tetragonal YSF by r2SCAN shifted to the HSE06 gap -> index of refraction at 589 nm for light polarized perpendicular to the c-axis 2.49, refractive index along the c axis at 589 nm 2.25
La2O(CN2)2 (No. 15) by r2SCAN shifted to the HSE06 gap -> n (λ = 589 nm, E at 32° to a) 1.94, index of refraction along b at a wavelength of 589 nm 2.12, principal refractive index at 589 nm (axis inclined 47° to c) 2.32